Computed values

- rutile SnO2 (space group P42/mnm), Tc on Sn's site, charge +1, spin 1, about C2h symmetry, nucleus: Sn with 6 O at 2.06 to 2.10 Å, 3.73 Å from the atom with the most spin, mean of 2 alike: HSE06 net spin on the atom (in its Voronoi cell) 0.002 electrons, net s spin on the atom (in its PAW sphere) 0.001 electrons, net p spin on the atom (in its PAW sphere) 0.001 electrons, net d spin on the atom (in its PAW sphere) 0.001 electrons
- clean Mo(110) surface, band of the rock of CH3 bonded to C (mixed with the C-C stretch of CH3 bonded to C; the highest in wavenumber of 8 such; 2 modes per cell) at the reacting site after the step SiH3(NiPr2) → SiH3* + NiPr2*, in-plane cell area of 1.1 nm²: rev-vdW-DF2 (remark: such values missed their lab check in r2SCAN+rVV10; the product may have lower forms) harmonic wavenumber (intensity-weighted mean) 1146 cm-1